Simulation summary

formula, case, method, remark, initial-state O 1s binding energy relative to the average for oxygen in the defect-free film [eV], initial-state O 1s core-level shift (CLS) from the same atom's binding energy in the pristine structure [eV]
low-density a-InGaZnO4 model with ρ = 4.75 g·cm⁻³, "O atom (bonded to 1 In, 1 Ga and 1 Zn; 3.34 Å from the defect) at interstitial H (charge -1; as a hydroxyl; nearest metals In at 2.7 Å, In at 2.8 Å, In at 2.8 Å, Ga at 2.8 Å and Ga at 2.9 Å)", r2SCAN meta-GGA, "not checked against measurements; a learned potential made the glass; it may ionize in a larger cell; metals trap two of the electrons, and in HSE06 such forms are almost never as stable as charge +1; includes a lasting rearrangement of the glass; without the cell's charged background, about 0.2 eV higher per unit of positive charge; with the core hole its sign may differ", -0.47, -0.54